Boltzmann equation in r²SCAN+U+rVV10 predicts that ZrFeCl6 (space group #163) has a mean relative phonon linewidth at 300 K (dispersion-corrected r2SCAN+U) of 8.5 %. r²SCAN gives sodium hexahydroxogermanate (space group #147) a theoretical density of 2.76 g/cm³, an energy above the convex hull of competing phases of -8 meV/atom and a cohesive energy of 3.90 eV/atom. r²SCAN+rVV10 predicts that the ordered AgCd0.5Zn1.5GaS4(102) surface (space group #81) has a surface energy σ of 0.6 J/m². Boltzmann equation in r²SCAN, with Zn's mass set to 24.3 predicts that ZnMg2O3 (space group #164) (temperature: 300, mass of: Zn, mass: 24.3) has a coherence fraction κC/(κP + κC) at 300 K from r2SCAN BTE calculations with one element's mass modified of 2.90 %, a relative weight of four-phonon processes in the scattering of heat-conducting phonons at 300 K after changing the mass of one atomic species (r2SCAN Boltzmann transport) of 11.8 %, a phonon mean free path at 50% cumulative lattice thermal conductivity at 300 K (BTE, r2SCAN, one element's mass changed) of 19.6 nm, an a-axis lattice thermal conductivity κ_lat at 300 K with mass substitution on one element (r2SCAN, phonon BTE) of 25.33 W/m·K, a r2SCAN lattice thermal conductivity κ_lat in the b direction at 300 K from the Boltzmann transport equation with one element's mass altered of 25.33 W/m·K and a phonon thermal conductivity in the c direction at 300 K from the BTE with r2SCAN force constants and one element assigned a different mass of 20.57 W/m·K. r²SCAN+rVV10 gives the Nb2LaKO7(011) surface (space group #38) a surface energy σ of 0.9 J/m². r²SCAN+rVV10 gives Sr3In2Ge (space group Cmcm) a bulk modulus B0 of 34 GPa. r²SCAN+rVV10 gives Tm2O2CN2 (space group #164) a formation energy of -2.5 eV/atom. r²SCAN gives CuCaAs (space group #194) a net magnetic moment μ of 0.0 μB/atom. Boltzmann equation in r²SCAN predicts that CaGeN (space group #129) has an off-diagonal share of the lattice thermal conductivity at 300 K from r2SCAN Boltzmann transport of 2.52 % and an average frequency-normalised phonon broadening at 300 K at the r2SCAN level of 1.7 %. derived from AMSET without the carriers' screening of phonons (r²SCAN's bands fitted to HSE06's, with spin-orbit coupling), and from the phonons' Boltzmann equation (r²SCAN+rVV10) gives ZnMg2S3 (space group #9) a ZT_max (p-type, T = 600 K, κph scaled from 300 K) of 0.097. r²SCAN predicts that the Cu3Pt2(01-15) surface (space group #166) has a vacuum work function of 5.2 eV. r²SCAN predicts that Cs12K3Au4 (space group Im-3m) has an atomic volume of 81 Å³/atom. r²SCAN gives the (100) surface of Mo3MnB4 (space group Pm) a surface energy σ of 2.9 J/m². AMSET without the carriers' screening of phonons (r²SCAN's bands fitted to HSE06's, with spin-orbit coupling) gives CdZn2Te3 (space group Imm2) (temperature: 900, bands: hse06, carriers: holes, doping: 19) a S (AMSET, p = 10¹⁹ cm⁻³, T = 900 K) of 421 uV/K, a maximum p-type power factor at 900 K from AMSET of 15.7 μW/(cm K²), a p-type PF_max (AMSET, best axis, 900 K) of 17.3 μW/(cm K²), a ratio of the maximum p-type power factor along the best axis to the worst-axis power factor at the same carrier concentration (AMSET, 900 K) of 1.2 and a ZT_max (p-type, T = 900 K, κph assumed) of 0.85. r²SCAN predicts that the AlOs3Gd2(10-11) surface (space group #194) has a vacuum work function of 3.1 eV. r²SCAN, for the best-conducting or the mean polarisation gives Sn2Zn2Ba (space group #129) (remark: above a zero of ε1 at 1.43 eV that is too damped to count) a lowest plasmon resonance energy (max-conductivity or avg. polarization) of 11.40 eV. HSE06 gives Ra2Ge (space group Pnma) a net magnetic moment μ of 0.0 μB/atom. r²SCAN gives geikielite (magnesium metatitanate) a lattice thermal conductivity along the a axis at 300 K from the Boltzmann transport equation with r2SCAN of 12.29 W/m·K, a phonon thermal conductivity along b at 300 K from r²SCAN Boltzmann transport calculations of 12.29 W/m·K, a κL along c at 300 K (r2SCAN-BTE) of 11.35 W/m·K, a phonon mean-free-path at a normalised accumulated thermal conductivity of 0.5 at 300 K (Peierls–Boltzmann equation, r²SCAN) of 47.9 nm, an isotopically pure average lattice thermal conductivity at 300 K (r2SCAN, BTE) of 12.11 W/m·K and a Γ_4ph/Γ_total of heat-carrying phonons at 300 K (r2SCAN, BTE) of 4.3 %. As measured, it has a thermal conductivity of 6.7 W/(m K) (ceramic, 298 K, 1.7% porosity) and a thermal conductivity of 7.53 W/(m K) (commercial dielectric ceramic grade). r²SCAN, with HSE06's ε∞ gives ZrFeSbO6 (space group #14) a wavenumber of the highest vibrational mode at the Brillouin zone center with TO–LO splitting of 786 1/cm and a maximum refractive index n over all polarization directions of 2.17. Meep, on r²SCAN with the gap of G₀W₀@r²SCAN predicts that GeSiS3 (space group #14) (gap: G0W0, wavelength: 193, period: 100, width: 30, height: 150) has a WGP ER (λ = 193 nm) of 36.1 dB and a TM transmittance of the wire-grid polarizer at 193 nm of 22 %. r²SCAN predicts that V8O (space group #136) has a phonon mean-free-path at a normalised accumulated thermal conductivity of 0.5 at 300 K (Peierls–Boltzmann equation, r²SCAN) of 58.9 nm and a Γ_4ph/Γ_total of heat-carrying phonons at 300 K (r2SCAN, BTE) of 4.8 %. HSE06 gives CdAlSbS (space group I212121) a net magnetic moment μ of 0.0 μB/atom. r²SCAN gives ZnGeTeO6 (space group #149) a r2SCAN-BTE phonon thermal conductivity at 300 K, maximised over all directions of 8.81 W/m·K. r²SCAN gives Y3ONS2 (space group C2/m) a shear modulus μ of 52 GPa and an E of 131 GPa.